First-principles data

Calculations on the reaction O-[C3H9Si]* + SiH2I2 → O-SiH2I* + [C3H9Si]I at a full inhibitor layer of (dimethylamino)trimethylsilane (bound by SiMe3(NMe2) + H* → SiC3H9* + C2H7N; 0.7 per nm²) on model SiOCH: methylated a-SiO2, 2.8 Si-CH3 nm⁻², 1.4 OH nm⁻² (1.45 nm² supercell) with r2SCAN+rVV10 (remark: one patch of a glass that a learned potential made; the slab may have a lower form) yield a TS Si···I distance, shorter reacting contact of 2.52 Å, a longer of the two reacting Si-I distances at the TS of 2.85 Å, a TS Si···O distance, shorter reacting contact of 1.91 Å and a longer of the two reacting Si-O distances at the TS of 2.23 Å.